Calculated properties

Pb2ZrTiO6 (PZT 50/50) (Pmm2), +1% isotropic strain within the (001) plane by MACE-MPA-0 (machine-learned potential) => energy relative to the unstrained cell 0.551 meV/atom, mean in-plane stress, positive in tension 0.514 GPa
ZrSe3 (zirconium triselenide) (P21/m), [100] axis strained uniaxially by +0.75% by GFN1-xTB (tight binding) => energy relative to the unstrained cell 0.159 meV/atom, uniaxial stress, positive in tension 0.973 GPa
diopside (calcium magnesium metasilicate), [010] axis strained uniaxially by -1.5% by PET-OMat-S (machine-learned potential) => energy relative to the unstrained cell 1.075 meV/atom, uniaxial stress, positive in tension -1.961 GPa
CuHFCl (R3m), +1% biaxial strain in the (0001) plane by PBE+D3(BJ) => energy relative to the unstrained cell 0.983 meV/atom, mean in-plane stress, positive in tension 0.900 GPa
B2 MgAu (Pm-3m), +3% biaxial strain in the (111) plane by EAM (force field) => energy relative to the unstrained cell 20.55 meV/atom, mean in-plane stress, positive in tension 5.407 GPa
AlMg (R-3m), [1-100] axis strained uniaxially by +1% by EAM (force field) => energy relative to the unstrained cell 0.305 meV/atom, uniaxial stress, positive in tension 0.506 GPa
marcasite iron disulphide, +2% isotropic strain within the (001) plane by PET-MAD-S 1.6 (machine-learned potential) => energy relative to the unstrained cell 11.67 meV/atom, mean in-plane stress, positive in tension 6.724 GPa
2H-MoTe2 (P63/mmc), -1% uniaxial strain along [11-20] by r2SCAN+rVV10 => energy relative to the unstrained cell 1.055 meV/atom, uniaxial stress, positive in tension -1.229 GPa